Calculated properties

| formula | symmetry | system | method | E(ε) − E(0) [meV atom⁻¹] | avg. in-plane stress (+ = tension) [GPa] |
|---|---|---|---|---|---|
| Mg₂Cd₄ZnS₇ | R3̄m, rhombohedral | (0001) biaxial strain, ε = +2% | r2SCAN | 7.100 | 2.925 |
| ordered Si₀.₅Ge₀.₅ | Pmma, orthorhombic | (100) biaxial strain, ε = -3% | GFN1-xTB (tight binding) | 18.97 | -4.290 |